DFT results

TiPt₂S₂Se₄, nanosheet, uniaxial strain of -2% parallel to the shortest primitive vector
functional: DFT-PBE
remark: doubtful
E_vac − E_CBM: 4.88 eV

W₂S₃Se, nanosheet
functional: DFT-PBE
remark: doubtful
E_vac − E_CBM: 3.58 eV

Bi₂S₃ (bismuth sulfide), nanosheet
functional: DFT (LDA)
E_vac − E_CBM: 5.48 eV

HfSe₂ (hafnium selenide), nanosheet, uniaxial strain of +2.4% in the sheet plane, transverse to the shortest primitive vector
functional: DFT-PBEsol
E_vac − E_CBM: 5.03 eV

Mo2SSe3, sheet, +0.75% biaxial strain in its plane
functional: DFT-r2SCAN
remark: doubtful
E_vac − E_CBM: 4.39 eV

WMoSe4, sheet
functional: PW91
E_vac − E_CBM: 3.79 eV

ZrTiS₆ (zirconium titanium sulfide), nanosheet, biaxial in-plane strain ε = +3%
functional: LAK
remark: doubtful
E_vac − E_CBM: 5.04 eV

ZnSn₂O₃ (zinc tin oxide), nanosheet
functional: DFT-HSE06
E_vac − E_CBM: 2.54 eV